{"formula": "orthorhombic NiAsTe", "sg": "Pmn21", "xc": "r2SCAN meta-GGA", "ρλ along the worst axis [×10⁻¹⁶ Ω m²]": 15.2}